Within DFT (r2SCAN), B3N2P (space group I-4m2) (remark: doubtful) is found to have a reciprocal of the direction-averaged inverse hole effective mass of 0.280 m_e.

Within DFT (r2SCAN), Sr2TeBr2 (space group R-3m) is found to have a reciprocal of the direction-averaged inverse hole effective mass of 0.768 m_e.

Hf2S3Se (space group P21/m) was studied in r2SCAN+rVV10, where its reciprocal of the direction-averaged inverse hole effective mass equals 0.332 m_e.

Within DFT (r2SCAN), ordered Hg0.25Zn0.75S0.25Se0.75 (space group #8) is found to have a reciprocal of the direction-averaged inverse hole effective mass of 0.262 m_e.

Within rev-vdW-DF2, a sheet of Ge2SSe (space group Pmc21) (1 layer) is found to have a reciprocal of the direction-averaged inverse hole effective mass of 0.296 m_e.

Within DFT (PBEsol), OsGe (space group #198) is found to have a reciprocal of the direction-averaged inverse hole effective mass of 1.012 m_e and a median energy of optical excitations of 2.211 eV.

Within N12, Cs2Li2CdHgSe4 (space group C222) is found to have a reciprocal of the direction-averaged inverse hole effective mass of 0.505 m_e, a modulus of rigidity (Hill average) of 13.04 GPa, a Young's modulus (Voigt–Reuss–Hill average) of 32.60 GPa, a maximum zone-centre phonon frequency ω_max of the modelled cell of 326.3 cm-1, a mixing energy relative to CsLiHgSe2 and CsLiCdSe2 in the I-4m2 structure of 0.488 meV/atom and a Poisson's ratio (Voigt–Reuss–Hill average) of 0.250.

Cs2TeI4 (space group I4/mmm) was studied in DFT (PBEsol), where its reciprocal of the direction-averaged inverse hole effective mass equals 3.461 m_e, its modulus of rigidity (Hill average) equals 4.69 GPa, its Young's modulus (Voigt–Reuss–Hill average) equals 11.68 GPa, its elastic modulus C11 equals 14.66 GPa and its elastic modulus C12 equals 4.31 GPa.

Within DFT (r2SCAN), ordered Cd0.8Zn0.2S0.8Te0.2 (space group #119) is found to have a reciprocal of the direction-averaged inverse hole effective mass of 0.553 m_e.

ordered Al0.75Ga0.25P0.5As0.5 (space group #2) was studied in HSEsol, where its reciprocal of the direction-averaged inverse hole effective mass equals 0.214 m_e.

PdTl2Cl6 (space group Fm-3m) was studied in rSCAN (remark: doubtful), where its reciprocal of the direction-averaged inverse hole effective mass equals 2.325 m_e.

Within DFT (PBEsol), K2In2I5Br (space group P1) is found to have a reciprocal of the direction-averaged inverse hole effective mass of 0.655 m_e and a mixing energy relative to KInI3 and KInBr3 in the R3 structure of 3.173 meV/atom.